DFT results

## Ca3SbN (Pm-3m)
HSE06 results
net moment: 0.0 μB per atom

## MgPd6In (Fm-3m)
r2SCAN results
net moment: 0.0 μB per atom

## LaTmCu2W4O16 (P1, triclinic)
HSE06 results
remark: 4f moments left out
net moment: 0.0 μB per atom

## Pt2Bi5 (C2/c)
r2SCAN results
net moment: 0.0 μB per atom

## In8Sb(AsF6)7F6 (R-3, rhombohedral)
r2SCAN results
net moment: 0.0 μB per atom

## KMnAs (P4/nmm)
r²SCAN+rVV10 results
net moment: 0.0 μB per atom

## MgTi5N6 (C2/m, monoclinic)
PBEsol results
net moment: 0.0 μB per atom

## CoPt7N16 (R-3, rhombohedral)
r2SCAN results
net moment: 0.0 μB per atom

## CoAl5 (I4/mcm)
r²SCAN+rVV10 results
net moment: 0.0 μB per atom

## GdZnSn2 (P4/nmm, tetragonal)
r2SCAN results
net moment: 0.0 μB per atom

## SrIr2P2 (P3_221, trigonal)
r2SCAN results
net moment: 0.0 μB per atom

## Pb2As2Te5 (P-3m1, trigonal)
r²SCAN+rVV10 results
net moment: 0.0 μB per atom

## Sr15CaIn16O40 (P1, triclinic)
r²SCANh results
net moment: 0.0 μB per atom

## SiCH4Br (Pbca, orthorhombic)
HSEsol results
net moment: 0.0 μB per atom

## WPd3 (Pmmm, orthorhombic)
r2SCAN results
net moment: 0.0 μB per atom

## RbNa2Ag3P2 (R-3m, rhombohedral)
r²SCAN+rVV10 results
net moment: 0.0 μB per atom

## SmBi3O6 (R-3, rhombohedral)
r2SCAN results
remark: 4f moments left out
net moment: 0.0 μB per atom

## Be16PbGe8Si7P32 (I-4, tetragonal)
r²SCANh results
net moment: 0.0 μB per atom

## Sc11Cu4Al9 (Cmmm, orthorhombic)
r2SCAN results
net moment: 0.0 μB per atom

## ottemannite Sn2S3
HSE06+D3 results
net moment: 0.0 μB per atom

## Ac2ZnIn (Fm-3m, cubic)
r2SCAN results
remark: the magnetic order is undecided
net moment: 0.1 μB per atom

## CaBi4Te7 (P-3m1, trigonal)
optB86b-vdW results
net moment: 0.0 μB per atom

## Cu3VO6 (Cmc21)
r²SCAN+U results
net moment: 0.0 μB per atom

## Sc6WO12 (R-3, rhombohedral)
r²SCAN+rVV10 results
net moment: 0.0 μB per atom

## sigma-phase Ta11Pt4
r2SCAN results
net moment: 0.0 μB per atom

## UAu4 (I4/m)
r2SCAN results
net moment: 0.0 μB per atom

## Sc6SiS4 (Cmcm)
r2SCAN results
remark: the magnetic order is undecided
net moment: 0.0 μB per atom

## Pd2Cu5 (C2/c, monoclinic)
r2SCAN results
net moment: 0.0 μB per atom

## Sr2Ag2Al (Fdd2, orthorhombic)
revTPSS results
net moment: 0.0 μB per atom

## YMoN2 (P-1, triclinic)
r2SCAN results
net moment: 0.0 μB per atom

## Hf2Mn (Fd-3m, cubic)
r2SCAN results
net moment: 0.0 μB per atom

## SrSm2FeSe5 (I4/mcm, tetragonal)
r2SCAN results
remark: 4f moments left out; the magnetic order is undecided
net moment: 0.4 μB per atom